interstitial H near the SiO2/4H-SiC interfaces on both polar faces, 1.2 Å into the amorphous SiO2 from interface 1, the Si face, (0001), of 4H-SiC against SiO2, bonded to 1 C at charge +2, bonded to 1 Si at charge -1 by HSE06 hybrid DFT (remark: one site in one model) => net magnetic moment (spin only) in charge state -1 0.00 Bohr magnetons, nearest-neighbor distance of the H atom, to Si, charge state -1 1.485 Å, intrinsic atomic orbital (IAO) partial charge of H in charge state -1 -0.12 e